DFT results

We ran r2SCAN+rVV10 on ThEuAs2 (space group R-3m) and found that its formation energy per atom is -1.66 eV per atom.